Calculated properties

MACE-MPA-0 (machine-learned potential) predicts that tetragonal TiAgGa₂ (#123) has an elastic constant C44 of 60.33 GPa, an isotropic Poisson ratio (VRH) of 0.289, a polycrystalline longitudinal elastic wave velocity v_l of 4.774 km/s, a speed of sound (shear waves, polycrystal) of 2.602 km/s and a Debye temperature Θ_D from the average sound velocity of 341.5 K.